Simulation summary

[PBEsol] CoSi2 [Fm-3m], Ag on Co's site (remark: not checked against measurements): defect formation energy relative to the lowest-energy Ag site at the Co-rich limit where a native defect becomes spontaneous = 0.00 eV, defect formation energy relative to the lowest-energy Ag site at the Si-rich limit where a native defect becomes spontaneous = 0.00 eV, E_f − E_f,min for Ag sites at mid-range chemical potentials = 0.00 eV
[HSE06-D3(BJ)//r²SCAN+rVV10] H-terminated Si(100)-(2×1), one H per dimer atom, etch step (*Si)2SiCl2 + HCl(g) → (*Si)SiCl3 + *SiH (HCl breaking the Si-Si back bond; once the site has reacted with 1 HCl), cell area 1.18 nm² (remark: not checked against measurements): E_ads before reaction (negative = bound) = -0.21 eV, reaction energy relative to the separated reactants, at the most favorable site found = -0.49 eV
[PW6B95-D3(BJ)//ωB97X-D3(BJ)] formation of GaF₂ and CH₃F from GaF₃ and CH₃ via gas-phase abstraction (remark: the same calculation in ωB97M-V missed its lab check on activation energies): enthalpic barrier at 298 K from infinitely separated reactants along the doublet reaction path = 89.4 kJ/mol
[r²SCAN+rVV10] initially unpassivated, dimerized germanium (100) in the buckled p(2×2) structure, after adsorbing 6.3 oxygen atoms per nm², cell area 1.28 nm² (remark: a rebuilt layer, which a real surface needn't reach): total number of ruptured back bonds in the cell = 8
[optB88-vdW//rev-vdW-DF2] the reaction SiClCH3* → SiCH3* + Cl* on Ir(111) (remark: the same calculation in rev-vdW-DF2 missed its lab check): transition-state energy relative to the adsorbed reactant = 0.15 eV
[r²SCAN] wurtzite Al0.67Sc0.33N with Gd on 4.17% of the cation sites, stress-free, one quasi-random Al30Sc16Gd2N48 cell, single domain (remark: the same calculation in r2SCAN+rVV10 missed its lab check): piezoelectric coefficient d33 = 22.8 pm/V, piezoelectric coefficient d31 = -8.3 pm/V, piezoelectric coefficient d15 = -2.5 pm/V, d33,f piezo coefficient of a clamped thin film (c-axis direction) = 12.20 pm/V
[DD-RSH-CAM] cubic Sc₂O₃ [Ia3̄], scandium-site copper, Wyckoff 8a site, 6-fold coordinated by O, mean neighbour distance 2.12 Å (remark: this method missed its lab check on levels): 0–0 transition energy for electron capture starting from charge state 0 = 5.14 eV, relaxation energy for electron capture in charge state 0 = 1.48 eV, avg. phonon energy (e⁻ capture at q = 0) = 70 meV, lower-bound estimate of the Huang–Rhys parameter S for electron trapping in charge state 0 = 21.1, classical electron capture barrier ΔEb (initial charge 0) = 2.26 eV, PL peak position for radiative electron capture by the 0 charge state = 3.66 eV
[ωB97M-V//ωB97X-D3(BJ)] formation of the SiCl⁺/OH⁻ ion pair in electron collisions with free SiCl(OH) molecules (remark: not checked against measurements): thermochemical onset at 0 K = 10.79 eV
[r²SCAN+rVV10] one Sb atom on a free-standing pristine PtS₂ monolayer with the octahedral 1T structure, as adsorbed: q_Bader(Sb) = 0.83 e, site-projected moment of Sb (Hirshfeld scheme) = 0.52 μB, net magnetic moment (spin) = 1 μB, r_min(Sb–S) = 2.40 Å, r_min(Sb–Pt) = 2.61 Å
[HSE06 on r²SCAN+rVV10 geometries] polar Pca2₁ HfO₂ containing Ca on 3.12% of cation sites together with compensating O-site vacancies on 1.56% of O sites, epitaxially strained to the (001) plane of the polar phase at +3% biaxial strain, in its own lowest-energy orientation, single Hf₃₁CaO₆₃ SQS (remark: not checked against measurements): calculated bandgap energy (counting any defect levels) = 5.3 eV
[r²SCAN+rVV10] clean monoclinic ZrO₂(1̄11) surface, surface Zr atom (bonded to 6 O, and to F of the adsorbate; 1.6 Å below the adsorbate-free surface's top heavy atom; one of 2 alike) beside reacted ClF3 (split into ClF (on O and Zr) and 2 × F (on Zr)), adsorption density 0.75 nm⁻² (remark: other products may be lower): min. Zr-O bond distance = 2.08 Å, d_max(Zr–O) = 2.23 Å, substrate–adsorbate bond distance d(Zr–F) = 2.08 Å
[RPBE//rev-vdW-DF2] reaction Rh(cyclo[CCH2CH2CHCHCH2CH2CH])(Cp)* → Rh(Cp)* + cyclo[CCH2CH2CHCHCH2CH2CH]* on Rh(211) (remark: the barrier may be far too high, as the path may not begin at the reactant's lowest pose; only an estimate, as no saddle converged): transition-state energy relative to the adsorbed reactant = 1.26 eV
[r²SCAN] amorphous phase of In-Ga-Zn-O with 4:1:1 cation stoichiometry, O atom (bonded to 3 In and 1 Zn; 3.05 Å from the defect) at an O vacancy holding one H (charge -1; as H on metal; the missing O was bonded to 3 In and 1 Ga; nearest metals In at 1.6 Å, In at 1.7 Å, In at 2.5 Å, In at 3.3 Å and In at 3.4 Å) (remark: such values missed their lab check; a learned potential made the glass; it may ionize in a larger cell; metals trap two of the electrons, and in HSE06 such forms are almost never as stable as charge +1): C_Q (e²qQ/h) of ¹⁷O = -2.40 MHz, asymmetry parameter η of the electric field gradient tensor = 0.63
[scalar-relativistic r²SCAN] isolated system of one neutral palladium atom and one neutral tin atom, energetically most favorable electronic state identified: highest occupied molecular orbital energy at a separation of 0.35 Å = -5.30 eV, highest occupied molecular orbital energy at a separation of 0.4 Å = -4.95 eV, highest occupied molecular orbital energy at a separation of 0.45 Å = -4.31 eV, highest occupied molecular orbital energy at a separation of 0.5 Å = -5.02 eV, highest occupied molecular orbital energy at a separation of 0.6 Å = -4.90 eV, highest occupied molecular orbital energy at a separation of 0.7 Å = -3.25 eV
[HSE06] O vacancy with 2 Al in place of 2 Hf beside it near the interface of monoclinic HfO2(001) on amorphous SiO2, located in the monoclinic-phase HfO₂, 0.7 Å off interface #1 (remark: one site in one model): net spin moment of the cell at charge -2 = 0.00 μB
[scalar-relativistic r²SCAN] an isolated pair of neutral Co atoms, lowest electronic state found, spin-unrestricted: ⟨S²⟩ at 0.25 Å = 2.01, ⟨S²⟩ at 0.3 Å = 6.00, ⟨S²⟩ at 0.35 Å = 2.01, ⟨S²⟩ at 0.4 Å = 2.01, ⟨S²⟩ at 0.45 Å = 2.00, ⟨S²⟩ at 0.5 Å = 2.71
[PBEsol] polar Pca2₁ HfO₂ containing Mg on 3.12% of cation sites together with compensating O-site vacancies on 1.56% of O sites, Hf₃₁MgO₆₃ SQS (one configuration), (001) film, in-plane strain +1% biaxial, single domain, long axis labelled 1, polarization axis labelled 3 with its sense taken from the fluorite parent (remark: not checked against measurements): second-order elastic constant C11 = 325 GPa, second-order elastic constant C22 = 373 GPa, second-order elastic constant C33 = 367 GPa, second-order elastic constant C23 = 118 GPa, second-order elastic constant C13 = 97 GPa, second-order elastic constant C12 = 116 GPa
[harmonic transition-state theory on optB88-vdW//rev-vdW-DF2] MoO₃* → MoO₂* + O* on Mo(321) (remark: the same calculation in rev-vdW-DF2 missed its lab check on barriers): log10(k1/s⁻¹), forward step, T = 200 °C = 10.4, log10(k1/s⁻¹), forward step, T = 300 °C = 10.8, log10(k1/s⁻¹), forward step, T = 400 °C = 11.1, log10(k_rev/s⁻¹) at 300 °C, per site at unit coverages = 3.4, log₁₀ of the surface reaction probability per collision from the gas phase at 300 °C = 0.0
[scalar-relativistic r²SCAN] an isolated pair of neutral Na and Te atoms, lowest electronic state found: highest occupied molecular orbital energy at a separation of 0.7 Å = -4.40 eV, highest occupied molecular orbital energy at a separation of 0.8 Å = -5.17 eV, highest occupied molecular orbital energy at a separation of 0.9 Å = -5.06 eV, highest occupied molecular orbital energy at a separation of 1 Å = -5.05 eV, highest occupied molecular orbital energy at a separation of 1.1 Å = -5.02 eV, highest occupied molecular orbital energy at a separation of 1.2 Å = -4.96 eV
[r²SCAN] N at the coincidence interface of Ru(0001) with N-terminated WC-type TaN(0001), substituting on the most compressed Ru site, one solute atom per 1.01 nm², matched at 16:13 surface cells, rotated by 13.9°, TaN strained by 2.2% and 2.2% (remark: not checked against measurements; an idealized interface, with no sites tried inside the TaN; the solute relaxes over 1 Å off that site): ΔE_seg from a bulk Ru interstitial site (negative = attractive) = -0.36 eV
[r²SCAN+rVV10] BrF₃ adsorbed on the clean Cu(111) surface, coverage 1.14 per nm², reacted: split into Br (on Cu) and 3 × F (on Cu), 3 Br-F bonds opened: d_min(Br_ads-Cu_surf) = 2.46 Å, d_min(F_ads-Cu_surf) = 1.99 Å
[rev-vdW-DF2] SiI2 adsorbed on Si-terminated ZrSi2(021) (axes c < a < b): shortest bond from adsorbate Si to surface Si = 2.41 Å, d_min(Si–Zr), adsorbate Si to surface Zr = 2.81 Å, d_min(I–Zr), adsorbate I to surface Zr = 3.18 Å, longest I-Si bond length in the adsorbate = 2.62 Å
[r²SCAN + transition-state theory with r²SCAN vibrations] Al3Sc [Pm-3m], 0.2 at.% excess Al (remark: this method missed its lab check on diffusion in compounds; a lower path may exist): Ea of the net-transport (non-tracer) diffusivity of Al at 300 °C = 2.74 eV, log₁₀ of the Al diffusivity for net mass transport (not the tracer diffusivity) in cm²/s at 100 °C = -37.5, log₁₀ of the Al diffusivity for net mass transport (not the tracer diffusivity) in cm²/s at 300 °C = -24.6, log₁₀ of the Al diffusivity for net mass transport (not the tracer diffusivity) in cm²/s at 400 °C = -21.0, pre-exponential term D0 of Al diffusion (net transport, not tracer) = 0.3 cm²/s, ΔV* for Al diffusion (net transport, not tracer) = 0.97 atomic volumes
[harmonic transition-state theory on RPBE//rev-vdW-DF2] Ru(PF₂)(PF₃)₂* → Ru(PF₂)(PF₃)* + PF₃* on Ru(0001) (remark: an earlier saddle may be higher): log10(k1/s⁻¹), forward step, T = 200 °C = 7.1, log10(k1/s⁻¹), forward step, T = 300 °C = 8.1, log10(k1/s⁻¹), forward step, T = 400 °C = 8.8, log10(k_rev/s⁻¹) at 300 °C, per site at unit coverages = 7.7